## gas-phase dissociation MoCp(CO)2 → MoCp(CO) + CO
PBE0-D3(BJ)//ωB97X-D3(BJ) results
remark: not checked against measurements; a ground state's spin is unsure
0 K bond dissociation energy: 2.21 eV

## the gas-phase dissociation Hf(iPr)(OMe)3 → Hf(OMe)3 + iPr
ωB97M-V//ωB97X-D3(BJ) results
remark: not checked against measurements
0 K bond dissociation energy: 3.00 eV